amorphous InGaZnO4 of low density (4.75 g/cm³), O atom (bonded to 1 In, 1 Ga and 2 Zn; 3.36 Å from the defect) at an O vacancy holding two H (charge +2; as one H on metal and a hydroxyl; the missing O was bonded to 1 Ga and 2 Zn; nearest metals Ga at 1.8 Å, Zn at 2.5 Å, Zn at 2.8 Å, In at 3.1 Å and Ga at 3.7 Å) by HSE06 on r²SCAN geometries (remark: such values missed their lab check; a learned potential made the glass) => ¹⁷O quadrupole coupling C_Q (eQV_zz/h) 3.09 MHz